Calculated properties

Calculations on TiGa13Al2As16 in R3 with DFT (r2SCAN) yield a cell length a of 9.899 Å and a c of 23.97 Å.